Calculated properties

Compound, Space group, System, Functional, Remark, Result
MnZn3Fe8O16, "P-4m2, No. 115", -, DFT-r2SCAN, -, magnetic moment 1.25 μB per atom
MnFeNi2, "Pmmm, No. 47", +1% biaxial strain in the (001) plane, PET-OMat-S (machine-learned potential), doubtful: it relaxed to a cell whose proportions differ from the given one's by over 8%, volume 11.8 Å³ per atom